DFT results

Formula  Case  Theory  Shortest hydrogen bond (O-H···F, from the adsorbate's H to the acceptor) [Å]  Largest change in O-H bond length on adsorption [Å]
OH adsorbed on fluorinated rutile GeO2(110), with 5.6 terminal F and 5.6 bridging F per nm²  coverage 0.93 per nm², intact  r²SCAN+rVV10  2.16  0.003